TiTeH2 in Cm | DFT-HSE06 | calculated E_g: 0.0 eV
LiScSnPbO6 in R3 | DFT-PBEsol | calculated E_g: 1.6 eV
V2Pd2C in R-3m | DFT-HSE06 | calculated E_g: 0.0 eV
SrSnS3 in Pnma, on the lattice of CaSnS3 | DFT-r2SCAN | calculated E_g: 1.3 eV
MgCd3S2Se2 in R-3m | DFT-HSE06 | calculated E_g: 0.8 eV
Sr2TiNbO6 in I4/m, +2% uniaxial strain along [110] | AM05 | calculated E_g: 0.0 eV
ScSeF in P63/mmc | DFT-PBEsol | calculated E_g: 1.0 eV
Rb2ZrClI4Br in I4mm | DFT-HSE06 | calculated E_g: 2.8 eV